Computed values

Hf6W3PdAu2 (Cmmm) by DFT (PBEsol) → volume 18.2 Å³/atom
CaTaIr2Al (I-4m2), on the lattice of CaZrIr2Al by r2SCAN meta-GGA → phonon-limited resistivity at 300 K 46.0 μΩ cm
Y₆Si₃Te₂S (C2/m, no. 12) by TM → volume 25.1 Å³/atom
Li₂RbCsTe₂ (P4mm, no. 99) by HSE06 hybrid DFT → elastic Debye temperature 160.8 K
RhCoTa₁₀ (I4/mmm, no. 139) by HSE06 hybrid DFT → volume 17.0 Å³/atom
Mg₂Cd₂STe₃ (P3m1, no. 156) by PET-MAD-S 1.6 (machine-learned potential) → elastic constant C44 10.52 GPa, Poisson's ratio (Hill average) 0.352, longitudinal speed of sound in a polycrystal 3.578 km/s, transverse speed of sound in a polycrystal 1.708 km/s, elastic Debye temperature 180.9 K
HgCs₂GeSe₄ (I-42m, no. 121), -3.6% uniaxial strain along [110] by DFT (PBEsol) → energy relative to the unstrained cell 1.934 meV/atom, uniaxial stress, positive in tension -0.547 GPa
GaZnCsF₆ (P312, no. 149) by r2SCAN meta-GGA → computed band gap 5.77 eV
Ta3Nb2Zn (P4/mmm) by HSE06 hybrid DFT → computed band gap 0.00 eV
Pt₄MoNb (Pmmm, no. 47) by DFT-LDA → density of states within about 0.2 eV of the Fermi level 0.598 states/eV per atom
ZnPd₃ (Pm-3m, no. 221), -0.75% biaxial strain in the (001) plane by HSE06 hybrid DFT → density of states within about 0.2 eV of the Fermi level 0.755 states/eV per atom, mean Fermi velocity 4.480 10⁵ m/s, energy relative to the unstrained cell -0.434 meV/atom, mean in-plane stress, positive in tension 0.624 GPa
In₇N₃Sb₄ (R3, no. 146) by DFT (PBEsol) → elastic constant C33 116.3 GPa, elastic constant C44 20.12 GPa, Poisson's ratio (Hill average) 0.337, longitudinal speed of sound in a polycrystal 3.901 km/s, transverse speed of sound in a polycrystal 1.935 km/s, elastic Debye temperature 223.4 K
MgBaPH (P6₃mc, no. 186) by PBEsol+D3(BJ)+SOC → volume 21.5 Å³/atom
Mo₄TiTa (P-3m1, no. 164) by HSE06 hybrid DFT → density of states within about 0.2 eV of the Fermi level 0.669 states/eV per atom
Nb₃Si₂ (P4/mbm, no. 127) by r2SCAN meta-GGA → volume 15.9 Å³/atom
TiRbFrCl₆ (F-43m, no. 216) by r2SCAN meta-GGA → density 3.459 g/cm³, mean distance to the nearest neighbour 2.643 Å, lattice constant a 10.30 Å, mean distance from the Rb site to its 12 nearest neighbours 3.648 Å
GaCuHf (P-6m2, no. 187) by DFT (PBEsol) → elastic constant C33 196.1 GPa, elastic constant C44 104.2 GPa, highest zone-centre vibration of the computed cell 258.9 cm⁻¹, Poisson's ratio (Hill average) 0.249, longitudinal speed of sound in a polycrystal 4.822 km/s, transverse speed of sound in a polycrystal 2.789 km/s
PdCu4In (F-43m) by BEEF-vdW → density of states within about 0.2 eV of the Fermi level 0.324 states/eV per atom
NiCoIn₂Sb₂ (R3m, no. 160), +1% biaxial strain in the (10-10) plane by r2SCAN meta-GGA (remark: without LO-TO splitting) → top optical phonon 191 cm-1
tellurium disulfide (TeS₂) (C2, no. 5) by TASK → computed smallest direct gap 2.455 eV
Hf2ZrMoN4 (Pmmm) by r2SCAN meta-GGA → density of states within about 0.2 eV of the Fermi level 0.377 states/eV per atom
Pb₂GeSi (P3m1, no. 156), on the lattice of Sn2GeSi by r2SCAN meta-GGA → density of states within about 0.2 eV of the Fermi level 0.267 states/eV per atom
SnGe₂SiO₈ (Immm, no. 71) by DFT (PBEsol) → transverse speed of sound in a polycrystal 4.421 km/s, elastic Debye temperature 686.7 K
Cd₅S₃Te₂ (I-4m2, no. 119) by HSE06 hybrid DFT → lattice constant a 4.373 Å, lattice constant c 30.43 Å, density 5.212 g/cm³, mean distance to the nearest neighbour 2.645 Å, shortest distance from S to its first shell of neighbours 2.574 Å, longest distance from S to its first shell of neighbours 2.585 Å